Computed values

DFT-PBE gives NbTaScLaO₈ (I-4, No. 82) (remark: doubtful: the cell and its end members may not have kept one structure) an energy of mixing from LaScNb2O8 and LaScTa2O8 in the I-4 structure of 1.318 meV/atom.